Simulation summary

clean (100) surface of TiN, reaction WCl5 → WCl4* + Cl* at a full inhibitor layer of aniline (bound by aniline → C6H6N* + ½ H2; 4.5 per nm²), surface cell area 1.78 nm², p = 10 Pa | transition-state theory on optB88-vdW//r2SCAN+rVV10 (remark: not checked against measurements; from a constrained structure, not a true saddle; its electronic state is in doubt; the adsorbed precursor is ionized, so this holds only at about one per cell; the product can fall back, so it assumes a further step that takes 1 s; the top may be a constrained point on the way into the layer; with estimated vibrations) | base-10 logarithm of the per-site net rate in s⁻¹ at 250 °C, assuming no competing reactions: -12.4 | base-10 logarithm of the per-site net rate in s⁻¹ at 400 °C, assuming no competing reactions: -13.0 | base-10 logarithm of the per-site net rate in s⁻¹ at 550 °C, assuming no competing reactions: -13.3
hydroxylated monoclinic ZrO2(-111), with 4.5 bridging OH per nm², reaction O-H* + HfCl4 → O-HfCl3* + HCl, 1.33 nm² cell, gas at 10 Pa | transition-state theory on ωB97M-V//r2SCAN+rVV10 (remark: r2SCAN+rVV10 missed its lab check on sticking probabilities; a higher saddle may lie on the way; an unconfirmed saddle; includes a rearrangement of the surface; the saddle covers only part of the step; the saddle may be that of another motion; with estimated vibrations) | base-10 logarithm of the per-site net rate in s⁻¹ at 150 °C, assuming no competing reactions: -2.9 | base-10 logarithm of the per-site net rate in s⁻¹ at 250 °C, assuming no competing reactions: 0.4 | base-10 logarithm of the per-site net rate in s⁻¹ at 350 °C, assuming no competing reactions: 2.6 | base-10 logarithm of the per-site net rate in s⁻¹ at 450 °C, assuming no competing reactions: 3.8
methylated a-SiO₂ (SiOCH model) with 2.8 Si-CH₃ and 1.4 OH per nm², reaction O-H* + Ru(EtCp)2 → O-Ru(EtCp)* + EtCpH (Ru(EtCp)2 = bis(ethylcyclopentadienyl)ruthenium) at a full inhibitor layer of acetic acid (bound by AcOH + OH* → C2H3O2* + H2O; 0.7 per nm²), surface cell area 1.45 nm², p = 10 Pa | transition-state theory on rev-vdW-DF2//r2SCAN+rVV10 (remark: not checked against measurements; one patch of a glass that a learned potential made; the slab may have a lower form; with estimated vibrations) | base-10 logarithm of the per-site net rate in s⁻¹ at 150 °C, assuming no competing reactions: -24.9 | base-10 logarithm of the per-site net rate in s⁻¹ at 250 °C, assuming no competing reactions: -19.4 | base-10 logarithm of the per-site net rate in s⁻¹ at 350 °C, assuming no competing reactions: -15.6
clean Mo(110), reaction MoCl5 → MoCl5* (between the inhibitors) at a full inhibitor layer of butylamine (bound by BuNH2 → C4H10N* + ½ H2; 5.9 per nm²), less one molecule per cell,, surface cell area 1.54 nm², p = 10 Pa | transition-state theory on rev-vdW-DF2//r2SCAN+rVV10 (remark: not checked against measurements; from a constrained structure, not a true saddle; the adsorbed precursor is ionized, so this holds only at about one per cell; the top may be a constrained point on the way into the layer; with estimated vibrations) | base-10 logarithm of the per-site net rate in s⁻¹ at 250 °C, assuming no competing reactions: 3.9 | base-10 logarithm of the per-site net rate in s⁻¹ at 400 °C, assuming no competing reactions: 3.7 | base-10 logarithm of the per-site net rate in s⁻¹ at 550 °C, assuming no competing reactions: 3.1
clean W(110), reaction Ru(dmbd)(CO)3 → Ru(dmbd)(CO)2* + CO* (Ru(dmbd)(CO)3 = tricarbonyl(2,3-dimethylbutadiene)ruthenium), surface cell area 1.13 nm², p = 10 Pa | transition-state theory on r2SCAN+rVV10 (remark: this method missed its lab check on sticking probabilities; the product can fall back, so it assumes a further step that takes 1 s) | base-10 logarithm of the per-site net rate in s⁻¹ at 150 °C, assuming no competing reactions: -0.8 | base-10 logarithm of the per-site net rate in s⁻¹ at 250 °C, assuming no competing reactions: -0.5 | base-10 logarithm of the per-site net rate in s⁻¹ at 350 °C, assuming no competing reactions: -0.2 | base-10 logarithm of the per-site net rate in s⁻¹ at 450 °C, assuming no competing reactions: 0.0
clean Ru(0001), reaction HfCp2Cl2 → C10H9Cl2Hf* + H* (by C-H scission; HfCp2Cl2 = dichlorobis(cyclopentadienyl)hafnium), surface cell area 1.01 nm², p = 10 Pa | transition-state theory on rev-vdW-DF2//r2SCAN+rVV10 (remark: this method missed its lab check on sticking probabilities; a higher saddle may lie on the way; a lower path may exist; assumes that the H is carried off; other bonds change too; with estimated vibrations) | base-10 logarithm of the per-site net rate in s⁻¹ at 150 °C, assuming no competing reactions: 4.1 | base-10 logarithm of the per-site net rate in s⁻¹ at 250 °C, assuming no competing reactions: 4.1 | base-10 logarithm of the per-site net rate in s⁻¹ at 350 °C, assuming no competing reactions: 4.0 | base-10 logarithm of the per-site net rate in s⁻¹ at 450 °C, assuming no competing reactions: 4.0
clean Cu(111), reaction Ru(EtCp)2 → C14H17Ru* + H* (by C-H scission; Ru(EtCp)2 = bis(ethylcyclopentadienyl)ruthenium) at a full inhibitor layer of ethanol (bound by EtOH → C2H5O* + ½ H2; 4.7 per nm²), less one molecule per cell,, surface cell area 1.48 nm², p = 10 Pa | transition-state theory on optB88-vdW//r2SCAN+rVV10 (remark: not checked against measurements; an unconfirmed saddle; assumes that the H is carried off; the inhibitors move aside, over an unknown barrier; with estimated vibrations) | base-10 logarithm of the per-site net rate in s⁻¹ at 150 °C, assuming no competing reactions: -7.3 | base-10 logarithm of the per-site net rate in s⁻¹ at 250 °C, assuming no competing reactions: -6.0 | base-10 logarithm of the per-site net rate in s⁻¹ at 350 °C, assuming no competing reactions: -5.1
a-Al₂O₃ slab with 7.2 surface OH per nm², reaction Ru(dmbd)(CO)3 → Ru(dmbd)(CO)2* + CO (Ru(dmbd)(CO)3 = tricarbonyl(2,3-dimethylbutadiene)ruthenium), surface cell area 1.11 nm², p = 10 Pa | transition-state theory on optB88-vdW//r2SCAN+rVV10 (remark: r2SCAN+rVV10 missed its lab check on sticking probabilities; one patch of a glass that a learned potential made; the slab has a lower form) | base-10 logarithm of the per-site net rate in s⁻¹ at 150 °C, assuming no competing reactions: -7.0 | base-10 logarithm of the per-site net rate in s⁻¹ at 250 °C, assuming no competing reactions: -6.0 | base-10 logarithm of the per-site net rate in s⁻¹ at 350 °C, assuming no competing reactions: -5.2 | base-10 logarithm of the per-site net rate in s⁻¹ at 450 °C, assuming no competing reactions: -4.7
AlN(0001), with NH2 on three in four of the top Al atoms and NH3 on the rest, reaction Ru(tmm)(CO)3 → Ru(tmm)(CO)2* + CO (Ru(tmm)(CO)3 = tricarbonyl(trimethylenemethane)ruthenium), 1.00 nm² cell, gas at 10 Pa | transition-state theory on ωB97M-V//r2SCAN+rVV10 (remark: r2SCAN+rVV10 missed its lab check on sticking probabilities; the polar slab has an unscreened field; the saddle may be that of another motion) | base-10 logarithm of the per-site net rate in s⁻¹ at 150 °C, assuming no competing reactions: -18.2 | base-10 logarithm of the per-site net rate in s⁻¹ at 250 °C, assuming no competing reactions: -14.7 | base-10 logarithm of the per-site net rate in s⁻¹ at 350 °C, assuming no competing reactions: -12.3 | base-10 logarithm of the per-site net rate in s⁻¹ at 450 °C, assuming no competing reactions: -10.5
a-MoO₃ with 4.1 OH/nm² (Mo native oxide model), reaction butanal → C4H7O* + H* (by C-H scission), surface cell area 1.46 nm², p = 10 Pa | transition-state theory on rev-vdW-DF2//r2SCAN+rVV10 (remark: this method missed its lab check on sticking probabilities; from a constrained structure, not a true saddle; its electronic state is in doubt; one patch of a glass that a learned potential made; other bonds change too; the product can fall back, so it assumes a further step that takes 1 s; with estimated vibrations) | base-10 logarithm of the per-site net rate in s⁻¹ at 150 °C, assuming no competing reactions: -17.8 | base-10 logarithm of the per-site net rate in s⁻¹ at 250 °C, assuming no competing reactions: -14.7 | base-10 logarithm of the per-site net rate in s⁻¹ at 350 °C, assuming no competing reactions: -12.9 | base-10 logarithm of the per-site net rate in s⁻¹ at 450 °C, assuming no competing reactions: -12.9
amorphous HfO2 with 6.7 OH per nm², reaction C3H7Cl2OSi* + H* → C3H8Cl2OSi at a full inhibitor layer of trichloro(propyl)silane (bound by Si(nPr)Cl3 + H* → SiC3H7Cl2* + HCl; 2.5 per nm²), 1.19 nm² cell | transition-state theory on rev-vdW-DF2//r2SCAN+rVV10 (remark: r2SCAN+rVV10 missed its lab check on layers' densities and losses; one patch of a glass that a learned potential made; the loss may only thin the layer) | base-10 logarithm of the per-site net rate in s⁻¹ at 150 °C, assuming no competing reactions: -7.9 | base-10 logarithm of the per-site net rate in s⁻¹ at 250 °C, assuming no competing reactions: -2.8 | base-10 logarithm of the per-site net rate in s⁻¹ at 350 °C, assuming no competing reactions: 0.6 | base-10 logarithm of the per-site net rate in s⁻¹ at 450 °C, assuming no competing reactions: 3.1
dimerized (100) face of Si₀.₅Ge₀.₅ (2×1 reconstruction, every dimer atom singly Cl-terminated), reaction Cl* + Si2H6 → H* + SiH2(SiH3)Cl, surface cell area 1.22 nm², p = 10 Pa | transition-state theory on ωB97M-V//r2SCAN+rVV10 (remark: r2SCAN+rVV10 missed its lab check on sticking probabilities; a lower path may exist; a lower, reacted state exists; one random arrangement of the alloy) | base-10 logarithm of the per-site net rate in s⁻¹ at 150 °C, assuming no competing reactions: -14.9 | base-10 logarithm of the per-site net rate in s⁻¹ at 250 °C, assuming no competing reactions: -11.9 | base-10 logarithm of the per-site net rate in s⁻¹ at 350 °C, assuming no competing reactions: -9.9 | base-10 logarithm of the per-site net rate in s⁻¹ at 450 °C, assuming no competing reactions: -8.4
bare TiSi₂(001) in the C54 phase, reaction MoCl5 → MoCl4* + Cl* at a full inhibitor layer of butanal (bound by butanal → C4H7O* + H*; 3.8 per nm²), less one molecule per cell,, surface cell area 1.57 nm², p = 10 Pa | transition-state theory on optB88-vdW//r2SCAN+rVV10 (remark: not checked against measurements; an unconfirmed saddle; other bonds change too; the inhibitors move aside, over an unknown barrier; the slab has a lower form; with estimated vibrations) | base-10 logarithm of the per-site net rate in s⁻¹ at 250 °C, assuming no competing reactions: 4.1 | base-10 logarithm of the per-site net rate in s⁻¹ at 400 °C, assuming no competing reactions: 4.1 | base-10 logarithm of the per-site net rate in s⁻¹ at 550 °C, assuming no competing reactions: 4.0
non-crystalline Si₃N₄ with 4.3 surface NH₂ and 4.3 surface NH per square nanometer, reaction Ru(chd)(CO)3 → RuC9H8O3(NH2)* (in which the surface's Si-N bond parts, with what it took from the surface in brackets; Ru(chd)(CO)3 = tricarbonyl(1,3-cyclohexadiene)ruthenium) at a full inhibitor layer of acetylacetone (enol) (bound by Hacac + NH2* → C5H7O2* + NH3; 3.4 per nm²), less one molecule per cell,, surface cell area 1.16 nm², p = 10 Pa | transition-state theory on ωB97M-V//r2SCAN+rVV10 (remark: not checked against measurements; a lower path may exist; its edge-sharing tetrahedra may be unusually reactive; one patch of a glass that a learned potential made; the product can fall back, so it assumes a further step that takes 1 s; the slab has a lower form; with estimated vibrations) | base-10 logarithm of the per-site net rate in s⁻¹ at 150 °C, assuming no competing reactions: -20.3 | base-10 logarithm of the per-site net rate in s⁻¹ at 250 °C, assuming no competing reactions: -19.5 | base-10 logarithm of the per-site net rate in s⁻¹ at 350 °C, assuming no competing reactions: -18.9
a-Ta₂O₅ slab with 4.7 surface OH per nm², reaction O-H* + MoOCl4 → O-MoOCl3* + HCl, surface cell area 1.27 nm², p = 10 Pa | transition-state theory on rev-vdW-DF2//r2SCAN+rVV10 (remark: this method missed its lab check on sticking probabilities; a lower path may exist; a proton moves first, over the path's highest saddle; includes a surface proton's move; one patch of a glass that a learned potential made; other bonds change too; the slab has a lower form) | base-10 logarithm of the per-site net rate in s⁻¹ at 150 °C, assuming no competing reactions: 4.2 | base-10 logarithm of the per-site net rate in s⁻¹ at 250 °C, assuming no competing reactions: 4.2 | base-10 logarithm of the per-site net rate in s⁻¹ at 350 °C, assuming no competing reactions: 4.1 | base-10 logarithm of the per-site net rate in s⁻¹ at 450 °C, assuming no competing reactions: 4.1
amorphous TiO2 with 4.1 OH per nm², reaction C6H6N* + H* → aniline at a full inhibitor layer of aniline (bound by aniline + OH* → C6H6N* + H2O; 2.7 per nm²), 1.46 nm² cell | transition-state theory on rev-vdW-DF2//r2SCAN+rVV10 (remark: r2SCAN+rVV10 missed its lab check on layers' densities and losses; one patch of a glass that a learned potential made; the loss may only thin the layer) | base-10 logarithm of the per-site net rate in s⁻¹ at 150 °C, assuming no competing reactions: 5.3 | base-10 logarithm of the per-site net rate in s⁻¹ at 250 °C, assuming no competing reactions: 7.7 | base-10 logarithm of the per-site net rate in s⁻¹ at 350 °C, assuming no competing reactions: 9.1 | base-10 logarithm of the per-site net rate in s⁻¹ at 450 °C, assuming no competing reactions: 9.7